| crystal | system | functional | remark | result |
|---|---|---|---|---|
| densified non-crystalline SiO2 | one Cl2 molecule, one amorphous cell, at its Si8O8 ring bottleneck, nearest atom 2.12 Å from the center in the gas-free matrix, minimum penetrant–matrix distance Cl–O 2.65 Å | r2SCAN on r2SCAN+rVV10 geometries | not checked against measurements; the glass is a bond-switching model; for the intact gas, which may also react with the glass; a lower path may be missing | overall permeation barrier along the optimal minimum-energy path (MEP) through the glass, referenced to the isolated gas species 4.16 eV; bottleneck energy of the easiest diffusion path through the glass, relative to the most stable site 3.32 eV |
| sphalerite-structure AlN:Gd (33.3 at.% of cations) | relaxed lattice parameters and positions (zero stress), one Al32Gd16N48 SQS, no configurational averaging | r2SCAN+rVV10 | not checked against measurements | lattice parameter a 4.669 Å |
| nonpolar orthorhombic Pbcn polymorph of HfO2 at an Mg cation fraction of 3.12% and a compensating O-vacancy site fraction of 1.56% | relaxed lattice parameters and positions (zero stress), one Hf31MgO63 SQS, no configurational averaging | r2SCAN+rVV10 | not checked against measurements | pseudocubic lattice parameter, shortest axis 4.905 Å; middle pseudocubic lattice parameter 5.204 Å; max(apc, bpc, cpc) 5.697 Å |
| Ti(0001)-supported W5 cluster | lowest-energy structure found, unreacted with the surface | RPBE | the same calculation in r2SCAN+rVV10 missed its lab check; the slab's magnetism may be an artefact | energy per atom to break the cluster up completely into isolated adatoms on the surface 0.93 eV; E_(N−1) + E1 − EN (adsorbed clusters and isolated adatom) 1.06 eV; formation energy per atom relative to the bulk metal 1.32 eV; cluster binding energy per atom with respect to atoms in vacuum (> 0 if bound) 6.34 eV |